Calculated properties

indium(II) sulfide (P6<sub>3</sub>/mmc, hexagonal), two-dimensional (2D) nanosheet, 2-layer-thick film by PBE+D3(BJ) => E<sub>vac</sub> − E<sub>CBM</sub> 4.73 eV
yttrium orthoniobate (P2<sub>1</sub>, monoclinic), (100) slab, 5.1 Å thick by DFT (PBE) => E<sub>vac</sub> − E<sub>CBM</sub> 4.13 eV
Al3 As1 P2 (P3m1, trigonal), (11-20) slab, 9.9 Å thick by DFT (PBE) => E<sub>vac</sub> − E<sub>CBM</sub> 4.61 eV
C2 Si1 Zr1 (P3m1, trigonal), (11-20) slab, 6.6 Å thick by PBE0@PBE => E<sub>vac</sub> − E<sub>CBM</sub> 3.04 eV
In2NAs (R3m), (11-20) surface, 5.8 Å film by DFT (r2SCAN) => E<sub>vac</sub> − E<sub>CBM</sub> 4.57 eV
ordered W<sub>0.5</sub>Mo<sub>0.5</sub>Se<sub>2</sub> (C2/m, monoclinic), two-dimensional (2D) nanosheet, thickness 1 layer by PBE+D3(BJ) => E<sub>vac</sub> − E<sub>CBM</sub> 3.65 eV
NaCl-type ytterbium(II) sulfide, (001) slab, 17.0 Å thick by HSEsol (remark: 4f levels left out) => E<sub>vac</sub> − E<sub>CBM</sub> 2.98 eV
beta-GaSe (P63/mmc), sheet, 2 layers by PBE+D3 => E<sub>vac</sub> − E<sub>CBM</sub> 4.00 eV; vs experimental value: GaSe (phase not stated): electron affinity 3.35 eV